Zr₂Pd₃Al (space group P6₃/mmc, hexagonal)
functional: DFT-r2SCAN
ε′(633 nm): -3.7
ε″(633 nm): 20

C₁₃H₁₀CrO₅ (space group P1̄, triclinic)
functional: r2SCAN+rVV10
2p orbital population per O atom (occupied states): 4.5
mean energy of the filled oxygen 2p states measured from the valence band edge: -5.64 eV

Ba2Rh3 (space group Fdd2)
functional: DFT-r2SCAN
zz component of the Ba electric-field-gradient tensor in its principal axis system: 10.7 ×10²¹ V/m²
η of the EFG at Ba: 0.63
magnitude of e²qQ/h at the Ba site: 61.2 MHz
frequency of the uppermost Ba NQR line: 32.6 MHz

Y₂IrCu (space group P4/mmm, tetragonal)
functional: DFT-r2SCAN
lightness in the CIE L*a*b* color space: 73
CIELAB a*: 6
CIE b*: 5
C* (CIELAB color): 8

Ti₂V₂In (space group I4/mmm, tetragonal)
functional: DFT-r2SCAN
reflectance (λ = 450 nm): 54 %
reflectance (λ = 550 nm): 52 %
reflectance (λ = 633 nm): 53 %
reflectance (λ = 650 nm): 53 %

Ca₂ZnWO₆ (space group C2/m, monoclinic)
functional: DFT-r2SCAN
energy separation between the two highest valence bands: 0.08 eV

Na3Mn2ScSe6 (space group C2/m)
functional: DFT-r2SCAN
net spin moment: 0.67 μB/atom

BaMg₂ZnGa (space group I4mm, tetragonal)
functional: DFT-r2SCAN
modulus of rigidity (G): 22.9 GPa
Young's modulus: 57.3 GPa
Poisson's ratio: 0.25
calculated density: 4.12 g/cm3
K: 37.9 GPa
universal anisotropy index A^U: 0.55

Eu₂PtSi₃ (space group P6/mmm, hexagonal)
functional: DFT-r2SCAN
wavelength of the reflectance dip: 630 nm
dip reflectance: 38 %

La₂Ag₃Al (space group Cm, monoclinic)
functional: DFT-r2SCAN
average Bader charge of La: 1.41 e
average Bader charge of Ag: -1.00 e
average Bader charge of Al: 0.19 e

BaP2S6 (space group C2/c)
functional: r2SCAN+rVV10
remark: elastically unstable
elastic constant C44: 1.8 GPa
elastic constant C55: 9.7 GPa
elastic constant C66: 14.2 GPa
elastic constant C15: -1.1 GPa
elastic constant C25: -3.1 GPa
elastic constant C35: -7.7 GPa

silver chromium diselenide (space group R3̄m, rhombohedral)
functional: DFT-r2SCAN
conduction-band density-of-states effective mass: 2.4 mₑ
effective density of states for electrons at T = 300 K: 9.1e+19 per cm³
energy distance to the next-lowest conduction band with the same spin orientation: 0.70 eV
hole effective mass m_p*: 0.92 mₑ
m_dh*: 1.3 mₑ
effective valence band density of states (300 K): 3.9e+19 per cm³

NaZnZr₂F₁₁ (space group C2/m, monoclinic)
functional: DFT-r2SCAN
average Bader charge of Na: 0.92 e
average Bader charge of Zn: 1.57 e
average Bader charge of Zr: 2.90 e
average Bader charge of F: -0.75 e

breathing pyrochlore LiGaCr₄S₈
functional: DFT-r2SCAN
volume: 18.0 Å³/atom

SrNi₂Ga₂ (space group Fddd, orthorhombic)
functional: DFT-r2SCAN
elastic constant C44: 4.3 GPa
elastic constant C55: 28.9 GPa
elastic constant C66: 5.5 GPa

SrPt2Sn2 (space group P21/m)
functional: DFT-r2SCAN
elastic constant C11: 141 GPa
elastic constant C12: 61.2 GPa
elastic constant C13: 84.5 GPa
elastic constant C22: 142 GPa
elastic constant C23: 83.3 GPa
elastic constant C33: 127 GPa